| Formula | Space group | Case | Method | Result |
|---|---|---|---|---|
| strontium zirconium tin oxide (Sr2ZrSnO6) | P4/mcc | - | PBE | average volume per atom 14.0 Å3/atom |
| In2Ga2SeSTe2 | - | 2D slab | HSE06+D3(BJ) | computed minimum direct energy gap 2.328 eV |